Calculated properties

Calculations on Pb$_2$CdH$_6$ (lead cadmium hydride) (I4/mmm) with DFT (r2SCAN) yield a cell volume per atom of 12.7 Å³ per atom.